DFT results

gallium(III) nitride (GaN), scandium–calcium complex (Sc_Ga–Ca_Ga), charge +1, spin 1, about Cs symmetry, nucleus: Ga with 4 N at 1.92 to 1.96 Å, 1.96 Å from the atom with the most spin, mean of 2 alike
functional: r2SCAN on HSE06 geometries
quadrupole coupling eQVzz/h of ⁶⁹Ga: 17.5 MHz
net spin on the atom (in its Voronoi cell): -0.007 electrons